Calculations on the band of the O-H stretch of OH bonded to Hf (the 3rd highest in wavenumber of 3 such; one mode per cell) at the reacting site before the step Hf-O-H* + SiH(NMe2)3 → Hf-O-SiH(NMe2)2* + HNMe2 (earlier: HfCl4 binds at O-H and loses Cl as HCl, then H2O replaces the grafted group's Cl with OH, releasing HCl (three times)) on α-cristobalite SiO2(101) with 4.9 single silanols per nm² (1.6 nm² cell) with r²SCAN+rVV10 (remark: not checked against measurements) yield an IR band intensity per simulation cell (electric field along the surface normal) of 19 km/mol. Calculations on the band of the bend of SiH bonded to four Si (mixed with the bend of GeH bonded to three Si; 2 modes per cell) at the reacting site before the step H* + H* → H2(g) (at an adatom and the nearest rest atom (Si-H and Ge-H)) on otherwise clean Si(111)-2×2 with adatoms (1.5 nm² supercell) with r²SCAN+rVV10 (remark: not checked against measurements) yield an IR band intensity per simulation cell (electric field along the surface normal) of 0.0 km/mol. With PBEsol, we obtain for the band of the bend of OH bonded to two Hf (the lower in wavenumber of 2 such; one mode per cell) at the reacting site before the step O-H* + GaEt3 → O-GaEt2* + C2H6 on hydroxylated m-HfO2(-111) (2.3 terminal OH and 2.3 μ-OH per nm²) (1.3 nm² supercell) (remark: not checked against measurements; rough, from few k-points) an integrated IR absorption intensity per cell, summed over both in-plane polarisations of 150 km/mol. Calculations on the band of the O-H stretch of OH bonded to Ga (one mode per cell) at the reacting site before the step O-H* + Si(OEt)4 → O-Si(OEt)3* + EtOH on a-InGaZnO4 with 6.9 surface OH sites per nm² (1.2 nm² supercell) with r²SCAN+rVV10 (remark: not checked against measurements; one small patch, and a learned potential made the glass) yield an IR band intensity per simulation cell (electric field along the surface normal) of 8.6 km/mol.